DFT results

- ScTiAlB2 in Amm2: DFT (r2SCAN) crystal density 3.79 g/cc, E_hull (compound itself excluded from the hull) 112 meV/atom, E_coh per atom 5.69 eV atom⁻¹, electronic density of states at the Fermi level N(EF) 0.43 per eV per atom
- orthorhombic PaNiSn intermetallic in No. 62: DFT (r2SCAN) crystal density 11.02 g/cc, E_hull (compound itself excluded from the hull) 123 meV/atom, E_coh per atom 5.13 eV atom⁻¹
- cubic palladium arsenide (PdAs3) in No. 204: DFT (PBEsol) crystal density 6.84 g/cc, electronic density of states at the Fermi level N(EF) 0.56 per eV per atom
- full-Heusler DyPd2Bi: DFT (r2SCAN) crystal density 11.91 g/cc, E_hull (compound itself excluded from the hull) 112 meV/atom, electronic density of states at the Fermi level N(EF) 0.27 per eV per atom
- tetragonal silver lead magnesium selenide (Ag2PbMgSe4) in No. 82: r²SCAN+rVV10 crystal density 5.71 g/cc, E_hull (compound itself excluded from the hull) 126 meV/atom, E_coh per atom 3.22 eV atom⁻¹
- monoclinic HfBr2Cl2 in No. 13: r²SCAN+rVV10 crystal density 4.57 g/cc, E_hull (compound itself excluded from the hull) 0 meV/atom, E_coh per atom 4.32 eV atom⁻¹
- KSn3SbTe5 in R3m: r²SCAN+rVV10 crystal density 5.75 g/cc, E_hull (compound itself excluded from the hull) 6 meV/atom, E_coh per atom 3.08 eV atom⁻¹
- monoclinic rubidium sodium titanium oxide (Rb3Na5Ti4O12) in No. 8: r²SCAN+rVV10 crystal density 3.65 g/cc, E_hull (compound itself excluded from the hull) 20 meV/atom, E_coh per atom 5.27 eV atom⁻¹
- tetragonal potassium barium platinum germanide (KBaPt6Ge2) in No. 107: DFT (r2SCAN) crystal density 12.49 g/cc, E_coh per atom 5.03 eV atom⁻¹, electronic density of states at the Fermi level N(EF) 0.27 per eV per atom
- orthorhombic zirconium nitride (Zr3N2) in No. 70: DFT (r2SCAN) crystal density 6.85 g/cc, E_hull (compound itself excluded from the hull) 8 meV/atom, E_coh per atom 6.93 eV atom⁻¹, electronic density of states at the Fermi level N(EF) 0.37 per eV per atom
- trigonal lithium lutetium telluride (LiLuTe2) in No. 156: r²SCAN+rVV10 crystal density 6.09 g/cc, E_hull (compound itself excluded from the hull) 37 meV/atom, E_coh per atom 4.22 eV atom⁻¹
- NaCl-type thorium mononitride: DFT (r2SCAN) crystal density 11.83 g/cc, E_coh per atom 7.09 eV atom⁻¹, electronic density of states at the Fermi level N(EF) 0.51 per eV per atom; vs measured: density 11.9 g/cm³, cohesive energy 1426 kJ/mol, or 7.39 eV per atom (heats of formation)
- orthorhombic lithium copper aluminum arsenide (Li2CuAlAs2) in No. 72: r²SCAN+rVV10 crystal density 4.25 g/cc, E_hull (compound itself excluded from the hull) 10 meV/atom, E_coh per atom 3.45 eV atom⁻¹
- L-antimony(III) oxyfluoride in No. 62: r²SCAN+D3 crystal density 5.32 g/cc, E_hull (compound itself excluded from the hull) -9 meV/atom
- trigonal Mo2TeO8 in No. 164: r²SCAN+D4 crystal density 4.22 g/cc, E_hull (compound itself excluded from the hull) 117 meV/atom
- monoclinic Na3Sb2Br9 in No. 5: DFT (r2SCAN) crystal density 3.57 g/cc, E_hull (compound itself excluded from the hull) 59 meV/atom, E_coh per atom 2.56 eV atom⁻¹
- MgMo3N4 in R-3m: DFT (r2SCAN) crystal density 7.79 g/cc, E_hull (compound itself excluded from the hull) 36 meV/atom, E_coh per atom 5.49 eV atom⁻¹, electronic density of states at the Fermi level N(EF) 0.25 per eV per atom
- monoclinic zinc cyanamide in No. 15: DFT (r2SCAN) crystal density 3.46 g/cc, E_coh per atom 4.77 eV atom⁻¹
- cubic molybdenum ruthenium arsenide (Mo6RuAs) in No. 200: DFT (r2SCAN) crystal density 10.31 g/cc, E_hull (compound itself excluded from the hull) 85 meV/atom, E_coh per atom 5.38 eV atom⁻¹, electronic density of states at the Fermi level N(EF) 0.58 per eV per atom
- tetragonal Ti5MoAu2 intermetallic in No. 115: r²SCAN+rVV10 crystal density 9.40 g/cc, E_hull (compound itself excluded from the hull) 35 meV/atom, E_coh per atom 5.12 eV atom⁻¹, electronic density of states at the Fermi level N(EF) 0.76 per eV per atom
- hexagonal Ra3Pd2PtCd3 intermetallic in No. 189: DFT (r2SCAN) crystal density 9.19 g/cc, E_hull (compound itself excluded from the hull) 51 meV/atom, E_coh per atom 2.86 eV atom⁻¹, electronic density of states at the Fermi level N(EF) 0.31 per eV per atom
- orthorhombic silver telluride (AgTe) in No. 62: r²SCAN+rVV10 crystal density 7.55 g/cc, E_hull (compound itself excluded from the hull) 8 meV/atom, E_coh per atom 2.89 eV atom⁻¹; vs measured: density 7.51 g/cm³ (empressite, natural massive mineral)
- monoclinic SbS2 in No. 12: r²SCAN+rVV10 crystal density 4.34 g/cc, E_coh per atom 3.21 eV atom⁻¹
- rhombohedral radium lead hafnium sulfide (RaPbHf2S6) in No. 146: r²SCAN+rVV10 crystal density 6.69 g/cc, E_hull (compound itself excluded from the hull) 46 meV/atom, E_coh per atom 5.37 eV atom⁻¹